NbAs (I4₁md, #109), suspended (001)-oriented film, 0.59 nm in thickness,, asymmetric slab of 4 atomic layers, ordered Cl adlayer (8.3 atoms/nm²) on the Nb-terminated top surface / PBEsol on rescaled r2SCAN geometries (remark: this method missed its lab check on elements' work functions) / average work function of the top and bottom surfaces: 5.16 eV
amorphous InGaZnO4, O atom (neighbours Ga at 1.82 Å (which has 4 O), Zn at 1.96 Å (5 O), Zn at 1.98 Å (4 O)), defect-free, quenched sample 8, rearranged to a lower form, 1 eV broadening, energy scale calibrated to ZnO's measured peak / r2SCAN with half a core hole (remark: such values missed their lab check; a learned potential made the glass) / O K-edge onset energy (σ = 0.25 Mb): 531.92 eV / centroid energy of the O K-edge absorption spectrum between 528 and 548 eV: 538.79 eV / photon energy of the 1st of 3 absorption maxima at the oxygen K edge: 535.3 eV / O K-edge absorption peak energy (2nd of 3 peaks): 538.4 eV / energy of the 3rd of 3 peaks in the O K-edge XAS spectrum: 542.0 eV
amorphous In-Ga-Zn oxide (In:Ga:Zn = 3:1:2), Zn atom (bonded to 3 O; to 4 O without the defect; 2.23 Å from the defect) at interstitial H (charge -1; as a hydroxyl; nearest metals Zn at 2.2 Å, In at 2.4 Å, In at 2.6 Å, In at 2.7 Å and Ga at 3.0 Å) / r²SCAN (remark: such values missed their lab check; a learned potential made the glass; metals trap two of the electrons, and in HSE06 such forms are almost never as stable as charge +1) / ⁶⁷Zn NMR quadrupolar coupling parameter C_Q: 21.7 MHz / asymmetry ηQ of the quadrupole coupling tensor: 0.46
ZrO₂ in the tetragonal P42/nmc structure with Sr replacing 3.12% of the cations, charge-balanced by vacancies on 1.56% of the O sites, epitaxially strained to the (001) plane of the polar phase at 0% biaxial strain, in its own lowest-energy orientation, single Zr₃₁SrO₆₃ SQS / r²SCAN (remark: not checked against measurements; the tetragonal cell has distorted in this method) / shortest cell edge in the pseudocubic setting: 5.078 Å / pseudocubic lattice parameter bpc, with apc ≤ bpc ≤ cpc: 5.131 Å / longest pseudocubic lattice constant: 5.297 Å
4H-SiC, Na on the C site, substitutional site 2b, coordination number 4 with Si ligands, mean bond length at the site 1.88 Å / r²SCAN (remark: this charge state isn't settled) / Na–Si nearest-neighbour bond length for charge 0: 2.37 Å / displacement of Na from the lattice site in charge state 0: 0.95 Å / Na–C nearest-neighbour bond length for charge -1: 2.35 Å / displacement of Na from the lattice site in charge state -1: 0.94 Å
hydroxylated ZrO₂(1̄11) in the monoclinic phase, with 4.5 bridging OH/nm², reaction O-H* + Ru(EtCp)2 → O-Ru(EtCp)* + EtCpH (Ru(EtCp)2 = bis(ethylcyclopentadienyl)ruthenium) at a full inhibitor layer of acetylacetone (enol) (bound by Hacac + OH* → C5H7O2* + H2O; 3.0 per nm²), less one molecule per cell,, 1.33 nm² surface unit cell, gas-phase pressure of 10 Pa / transition-state theory on rev-vdW-DF2//r2SCAN+rVV10 (remark: not checked against measurements; no saddle was found; the products lie above the transition state; the reference layer relaxed to a lower form; with estimated vibrations) / log10 of net reaction events per site per second at 150 °C, disregarding competing reactions: -18.4 / log10 of net reaction events per site per second at 250 °C, disregarding competing reactions: -15.2 / log10 of net reaction events per site per second at 350 °C, disregarding competing reactions: -13.0
removal of one neutral oxygen atom from MoOBr⁺ in vacuum to leave MoBr⁺ / ωB97M-V//ωB97X-D3(BJ) (remark: not checked against measurements; unsure, as CCSD(T) disagrees) / dissociation energy at 0 K: 5.78 eV
[Sb(OH)₃](aq) + C₃H₄O₄ ⇌ [Sb(C₃H₂O₄)(OH)(H₂O)₂](aq), ligand, in any protonation state: malonate / PBE0-D3(BJ)/SMD//B3LYP-D4 with 12 explicit outer waters (remark: not checked against measurements, and ωB97M-V/SMD's mean absolute error on binding constants is 1.8 log units) / decimal logarithm of the equilibrium constant K at 25 °C: 1.5
Zr single atom + V_S(top) in free-standing 1H-WS₂ monolayer, saddle-point geometry for through-sheet diffusion / r2SCAN+rVV10 / height above the mid-plane of the sheet: -0.89 Å / electrons lost by Zr according to Bader charge analysis: 1.54 e / Hirshfeld moment on Zr: 0.18 μ_B / net spin magnetization: 0 μ_B / minimum Zr–S separation: 2.34 Å / minimum Zr–W separation: 2.60 Å
freestanding rutile-type TiO₂ (P42/mnm) nanosheet with (101) faces and a thickness of 2 cation layers, clean slab / HSE06 on r2SCAN+rVV10 geometries (remark: not checked against measurements; the k-mesh can miss a band edge) / electron affinity measured from the bulk EC to the mean of the two surface vacuum levels: 3.83 eV
aqueous oxidation of the Si-Si bond of Si(OH)3-SiH3 (a cluster model of silicon) by peracetic acid with HF, 3 additional explicit water molecules, 1 M preassociated etchant, stepwise oxidation / PBE0-D3(BJ)/SMD//B3LYP-D4 (remark: this method missed its lab check) / overall free-energy barrier ΔG‡ (25 °C, largest climb from the reactants or any earlier minimum): 68.3 kJ/mol / lg(k/s⁻¹) per bond from Eyring theory at 25 °C and c(preassociated etchant) = 1 mol/L: 0.8
a-In–Ga–Zn–O with cation ratio In:Ga:Zn = 4:2:3, O atom (of a hydroxyl; neighbours Zn at 1.94 Å (which has 4 O), In at 2.15 Å (5 O); H at 0.971 Å; 0.97 Å from the defect) at an O vacancy holding two H (charge +2; as one H on metal and a hydroxyl; the missing O was bonded to 1 In, 1 Ga and 2 Zn; nearest metals Ga at 1.8 Å, Zn at 2.1 Å, In at 2.5 Å, Zn at 2.9 Å and Zn at 3.5 Å) / LAK on r2SCAN geometries (remark: such values missed their lab check; a learned potential made the glass) / ¹⁷O QCC (C_Q): -6.41 MHz / asymmetry ηQ of the quadrupole coupling tensor: 0.44